Simulation summary

With rev-vdW-DF2, we obtain for ScCu4In (F-43m) a density of electronic states g(E) within roughly 0.2 eV on either side of the Fermi level of 0.112 states/eV per atom. With DFT-HSE06, we obtain for trigonal barium lanthanum gold arsenide BaLaAu₂As₂ (P3̄m1) (in the BaLaNi₂As₂ lattice) a density of electronic states g(E) within roughly 0.2 eV on either side of the Fermi level of 0.261 states/eV per atom.